Calculated properties

Within harmonic transition-state theory on optB88-vdW//rev-vdW-DF2, the decomposition of surface-bound CH₃CH(CH₃)OH to surface-bound CH₃CH(CH₂)OH and H on Ir(111) with 7.8 coadsorbed CO per nm² (1.03 nm² cell) (remark: the same calculation in rev-vdW-DF2 missed its lab check on clean surfaces' barriers; the layer rearranges into a higher form than its reference, and a lower one may exist; may be too fast, as any rise to the separated fragments isn't counted) is found to have a log10(k_f/s⁻¹) at 200 °C of 0.9, a log10(k_f/s⁻¹) at 300 °C of 2.9, a log10(k_f/s⁻¹) at 400 °C of 4.3 and a log10(s_r) at 300 °C, with s_r the reactive sticking coefficient without blocking by the layer of -9.7. Within harmonic transition-state theory on rev-vdW-DF2, the reaction CH3OH* → CH3* + OH* on Ru(0001) precovered with 1.9 (Cp) per nm² (1.59 nm² cell) (remark: this method missed its lab check on clean surfaces' barriers) is found to have a log10(k_f/s⁻¹) at 200 °C of -2.6, a log10(k_f/s⁻¹) at 300 °C of 0.2, a log10(k_f/s⁻¹) at 400 °C of 2.2, a log10 of the backward rate constant in site⁻¹ s⁻¹ at 300 °C and unit coverages of -8.1 and a log10(s_r) at 300 °C, with s_r the reactive sticking coefficient without blocking by the layer of -11.1. Within harmonic transition-state theory on r²SCAN+rVV10//rev-vdW-DF2, the reaction H2O* → OH* + H* on Rh(111) precovered with 1.3 hfac per nm² (1.57 nm² cell, hfac: hexafluoroacetylacetonate) (remark: the same calculation in rev-vdW-DF2 missed its lab check on clean surfaces' barriers; the slab's lower magnetic state isn't used) is found to have a log10(k_f/s⁻¹) at 200 °C of 1.0, a log10(k_f/s⁻¹) at 300 °C of 3.2, a log10(k_f/s⁻¹) at 400 °C of 4.7 and a log10 of the backward rate constant in site⁻¹ s⁻¹ at 300 °C and unit coverages of 5.0.